Computed values

When a (110)-oriented surface of Rb$_{2}$RhCo$_{2}$S$_{4}$ (space group Fmmm, #69) (film thickness 9.8 Å) is calculated with HSE, the largest single-site spin moment (m$_{max}$) is 1.915 μ_B.
We ran HISS on a (001)-oriented surface of MnAsSe (space group P2$_{1}$/c, #14) (film thickness 8.0 Å) and found that its largest single-site spin moment (m$_{max}$) is 3.962 μ_B.